Computed values

Interstitial In in zinc-blende ZnS (space group F4̄3m, no. 216) (lowest-energy state along the hop path) was studied in DFT-HSE06 (remark: a rival form or path lies close; not checked against measurements), where its lowest principal value of the elastic dipole tensor for q = +1, E_F = E_VBM (positive = expansive) equals 9.7 eV, its elastic dipole tensor, middle principal component, q = +1, E_F at VBM, positive if the defect expands the lattice equals 18.1 eV and its maximum eigenvalue of the elastic dipole tensor P_ij for q = +1 and E_F = E_VBM (positive = expansive) equals 18.1 eV.

Rh at the Ga position in zinc-blende gallium arsenide (energetically preferred configuration in each charge state) was studied in DD-r2SCAN, where its lowest principal value of the elastic dipole tensor for q = +1, E_F = E_VBM (positive = expansive) equals -3.7 eV, its elastic dipole tensor, middle principal component, q = +1, E_F at VBM, positive if the defect expands the lattice equals -2.9 eV and its maximum eigenvalue of the elastic dipole tensor P_ij for q = +1 and E_F = E_VBM (positive = expansive) equals 3.3 eV.

A complex of S at the N position and Li at the Ga position in wurtzite gallium nitride (energetically preferred configuration in each charge state) was studied in DD-r2SCAN (remark: not checked against measurements), where its lowest principal value of the elastic dipole tensor for q = +1, E_F = E_VBM (positive = expansive) equals 10.3 eV, its elastic dipole tensor, middle principal component, q = +1, E_F at VBM, positive if the defect expands the lattice equals 18.9 eV and its maximum eigenvalue of the elastic dipole tensor P_ij for q = +1 and E_F = E_VBM (positive = expansive) equals 20.4 eV.

Within DFT-HSE06, a complex of Hf at the Al position and Ga at the Al position in theta-aluminum oxide (space group C2/m, no. 12) (energetically preferred configuration in each charge state) (remark: not checked against measurements) is found to have a lowest principal value of the elastic dipole tensor for q = +1, E_F = E_VBM (positive = expansive) of 14.7 eV, an elastic dipole tensor, middle principal component, q = +1, E_F at VBM, positive if the defect expands the lattice of 17.5 eV and a maximum eigenvalue of the elastic dipole tensor P_ij for q = +1 and E_F = E_VBM (positive = expansive) of 19.3 eV.

Au on Si's site next to Ga on Si's site in diamond cubic Si (space group Fd-3m) (in its lowest form at each charge) was studied in DD-r2SCAN, where its lowest principal value of the elastic dipole tensor for q = -1, E_F = E_VBM (positive = expansive) equals -4.8 eV, its elastic dipole tensor, middle principal component, q = -1, E_F at VBM, positive if the defect expands the lattice equals 3.9 eV and its maximum eigenvalue of the elastic dipole tensor P_ij for q = -1 and E_F = E_VBM (positive = expansive) equals 12.3 eV.

A complex of Hf at the Si position and C at the Si position in beta-silicon nitride (space group P6₃/m, no. 176) (energetically preferred configuration in each charge state) was studied in DFT-HSE06 (remark: not checked against measurements), where its lowest eigenvalue of the elastic dipole tensor in charge state 0 (positive for lattice expansion) equals -2.1 eV, its median of the three elastic dipole tensor eigenvalues for the defect with charge 0 (positive when the crystal tends to expand) equals 0.3 eV and its maximum eigenvalue of the elastic dipole tensor P_ij for q = 0 (positive = expansive) equals 24.3 eV.

A complex of interstitial H and Nb at the Hf position in monoclinic hafnia (energetically preferred configuration in each charge state) was studied in DD-r2SCAN (remark: not checked against measurements), where its lowest eigenvalue of the elastic dipole tensor in charge state 0 (positive for lattice expansion) equals -3.8 eV, its median of the three elastic dipole tensor eigenvalues for the defect with charge 0 (positive when the crystal tends to expand) equals -1.5 eV and its maximum eigenvalue of the elastic dipole tensor P_ij for q = 0 (positive = expansive) equals 0.7 eV.

Within DD-r2SCAN, a complex of Sn at the Si position and As at the Si position in α-quartz silica (energetically preferred configuration in each charge state) (remark: not checked against measurements) is found to have a lowest principal value of the elastic dipole tensor for q = +1, E_F = E_VBM (positive = expansive) of -3.0 eV, an elastic dipole tensor, middle principal component, q = +1, E_F at VBM, positive if the defect expands the lattice of 2.4 eV and a maximum eigenvalue of the elastic dipole tensor P_ij for q = +1 and E_F = E_VBM (positive = expansive) of 5.3 eV.

Within DFT-HSE06, a complex of a substitutional Ga dopant and a substitutional As dopant in diamond-cubic germanium (energetically preferred configuration in each charge state) is found to have a lowest eigenvalue of the elastic dipole tensor in charge state 0 (positive for lattice expansion) of 0.5 eV, a median of the three elastic dipole tensor eigenvalues for the defect with charge 0 (positive when the crystal tends to expand) of 0.8 eV and a maximum eigenvalue of the elastic dipole tensor P_ij for q = 0 (positive = expansive) of 0.8 eV.

Within DD-r2SCAN, Sn on Ga's site next to Zn on Ga's site in β-Ga2O3 (space group C2/m) (in its lowest form at each charge) (remark: not checked against measurements) is found to have a lowest eigenvalue of the elastic dipole tensor in charge state 0 (positive for lattice expansion) of 10.4 eV, a median of the three elastic dipole tensor eigenvalues for the defect with charge 0 (positive when the crystal tends to expand) of 12.2 eV and a maximum eigenvalue of the elastic dipole tensor P_ij for q = 0 (positive = expansive) of 13.2 eV.

A complex of Si on the Hf site and P at the Si position in hafnon (hafnium silicate) (energetically preferred configuration in each charge state) was studied in DFT-r2SCAN (remark: not checked against measurements), where its lowest principal value of the elastic dipole tensor for q = +1, E_F = E_VBM (positive = expansive) equals -24.3 eV, its elastic dipole tensor, middle principal component, q = +1, E_F at VBM, positive if the defect expands the lattice equals -20.2 eV and its maximum eigenvalue of the elastic dipole tensor P_ij for q = +1 and E_F = E_VBM (positive = expansive) equals -5.0 eV.

A complex of interstitial N and N at the C position in 4H-silicon carbide (energetically preferred configuration in each charge state) was studied in DFT-r2SCAN (remark: not checked against measurements), where its lowest eigenvalue of the elastic dipole tensor in charge state 0 (positive for lattice expansion) equals 3.5 eV, its median of the three elastic dipole tensor eigenvalues for the defect with charge 0 (positive when the crystal tends to expand) equals 5.6 eV and its maximum eigenvalue of the elastic dipole tensor P_ij for q = 0 (positive = expansive) equals 30.1 eV.

Within DFT-HSE06, a complex of Mg at the In position and Hf at the In position in bixbyite indium(III) oxide (space group Ia3̄, no. 206) (energetically preferred configuration in each charge state) (remark: not checked against measurements) is found to have a lowest eigenvalue of the elastic dipole tensor in charge state 0 (positive for lattice expansion) of -6.8 eV, a median of the three elastic dipole tensor eigenvalues for the defect with charge 0 (positive when the crystal tends to expand) of -6.2 eV and a maximum eigenvalue of the elastic dipole tensor P_ij for q = 0 (positive = expansive) of -5.8 eV.

Sc on Hf's site next to Ta on Hf's site in HfZrO4 (space group Pc) (an ordered alloy, in its lowest form at each charge) was studied in DFT-HSE06 (remark: not checked against measurements), where its lowest eigenvalue of the elastic dipole tensor in charge state 0 (positive for lattice expansion) equals -6.2 eV, its median of the three elastic dipole tensor eigenvalues for the defect with charge 0 (positive when the crystal tends to expand) equals -4.3 eV and its maximum eigenvalue of the elastic dipole tensor P_ij for q = 0 (positive = expansive) equals -2.5 eV.

Ti at the Ge position in alpha-quartz germania (space group P3₁21, no. 152) (energetically preferred configuration in each charge state) was studied in DFT-HSE06 (remark: not checked against measurements), where its lowest eigenvalue of the elastic dipole tensor in charge state 0 (positive for lattice expansion) equals 1.4 eV, its median of the three elastic dipole tensor eigenvalues for the defect with charge 0 (positive when the crystal tends to expand) equals 2.4 eV and its maximum eigenvalue of the elastic dipole tensor P_ij for q = 0 (positive = expansive) equals 4.1 eV.

Within DFT-r2SCAN, a complex of Y at the Al position and Be at the Al position in w-aluminum nitride (energetically preferred configuration in each charge state) (remark: not checked against measurements) is found to have a lowest eigenvalue of the elastic dipole tensor in charge state 0 (positive for lattice expansion) of 6.3 eV, a median of the three elastic dipole tensor eigenvalues for the defect with charge 0 (positive when the crystal tends to expand) of 8.6 eV and a maximum eigenvalue of the elastic dipole tensor P_ij for q = 0 (positive = expansive) of 13.2 eV.

Within DD-r2SCAN, a complex of a single vacancy and a substitutional S dopant in diamond (carbon) (energetically preferred configuration in each charge state) is found to have a lowest principal value of the elastic dipole tensor for q = -2, E_F = E_VBM (positive = expansive) of -4.2 eV, an elastic dipole tensor, middle principal component, q = -2, E_F at VBM, positive if the defect expands the lattice of 21.9 eV and a maximum eigenvalue of the elastic dipole tensor P_ij for q = -2 and E_F = E_VBM (positive = expansive) of 21.9 eV.

Within DFT-HSE06, a complex of Ti at the Zr position and F at the O position in baddeleyite (zirconium dioxide) (energetically preferred configuration in each charge state) (remark: the supercell may bias an open shell's anisotropy; not checked against measurements) is found to have a lowest principal value of the elastic dipole tensor for q = -1, E_F = E_VBM (positive = expansive) of -2.8 eV, an elastic dipole tensor, middle principal component, q = -1, E_F at VBM, positive if the defect expands the lattice of -0.5 eV and a maximum eigenvalue of the elastic dipole tensor P_ij for q = -1 and E_F = E_VBM (positive = expansive) of 4.2 eV.